A neutral Zn vacancy defect (site 3 of 3) in orthorhombic CsCdZn3As3 (Pmm2) (32-atom supercell) was studied in r2SCAN+rVV10, where its theoretical largest energy gap near the Fermi level equals 0.457 eV and its theoretical E_gap (HOMO-LUMO) equals 0.000 eV.